## Sc$_2$RhPdAl$_4$ [Amm2]
r²SCAN results
formation energy per atom: -0.84 eV/atom

## Sr$_4$PdPt [P4/mmm]
r²SCAN results
density of electronic states at ε$_F$: 0.15 per eV per atom